Lu2CoB6 (Pbam) | DFT (r2SCAN) | intraband plasma frequency: 2.32 eV | Fermi velocity vF (rms): 3.19 ×10⁵ m/s | ρλ: 31.7 ×10⁻¹⁶ Ω m² | lowest plasma frequency ωp: 1.64 eV | largest intraband plasma frequency: 3.26 eV | ρλ along the most favorable axis: 16.8 ×10⁻¹⁶ Ω m²